We ran r²SCAN+U+rVV10 on K2InVBr6 (#2) and found that its effective mass of electrons is 1.70 m_e.

When CaAgBiF6 (#102) is calculated with r2SCAN, the effective mass of electrons is 2.30 m_e.

We ran r2SCAN on PdZr2S4 (Cm) and found that its effective mass of electrons is 0.89 m_e.

We ran r²SCAN+rVV10 on (NH3OH)3PO4 (#161) and found that its effective mass of electrons is 1.50 m_e.

When CsAcTiS4 (#11) is calculated with r²SCAN+rVV10, the effective mass of electrons is 2.50 m_e.

We ran r²SCAN+U on FeVF6 (#148) and found that its effective mass of electrons is 3.40 m_e.

When LiAgIrF6 (C2/c) is calculated with r2SCAN, the effective mass of electrons is 7.20 m_e.

We ran r²SCAN+rVV10 on Ba2SnTe2Se2 (P21/m) and found that its effective mass of electrons is 0.45 m_e.